Calculated properties

Cd1 Sb2 Sn1 (I-42d), type: NaFeO2
functional: the relaxation of a second structure type (r2SCAN)
Eg (DFT, α-NaFeO2 structure type): 0.00 eV

chalcopyrite LiInTe2
functional: the relaxation of a second structure type (r2SCAN+rVV10)
Eg (DFT, α-NaFeO2 structure type): 0.00 eV

chalcopyrite CdSnP2 (I-42d)
functional: the relaxation of a second structure type (r2SCAN+rVV10)
Eg (DFT, α-NaFeO2 structure type): 0.00 eV